Calculated properties

[HSE06+D3(BJ)] an S vacancy with added F near the interface of amorphous HfO2 on monolayer WS2, 1.5 Å into the monolayer WS2 from interface 1 (remark: one site in one model; this method missed its lab check): transition level above valence band of monolayer WS2 (+1/0) = 1.17 eV